Simulation summary

r2SCAN run on Ba₂ZnO₃ (C2/c, No. 15) finished: effective hole mass along a direction tilted 11° from the normal to the a–b plane = 3.5 m₀, hole effective mass along [010] = 7.8 m₀, hole effective mass at 11° from the a axis = 10 m₀
r2SCAN+rVV10 run on CuZnBr₃ (C2/m, No. 12) finished: hole effective mass along [010] = 0.96 m₀, effective hole mass along a direction tilted 7° from the normal to the b–c plane = 24 m₀
r2SCAN run on silica (SiO₂) (C2/m, No. 12) finished: hole effective mass along [010] = 23 m₀, mh at 4° to [001] = 37 m₀, effective hole mass along a direction tilted 4° from the normal to the b–c plane = 41 m₀
r2SCAN+rVV10 run on Ba₄PoSe₃ (Pmmm, No. 47) finished: hole effective mass along [100] = 0.34 m₀, mh* (∥ c) = 0.84 m₀, hole effective mass along [010] = 1.4 m₀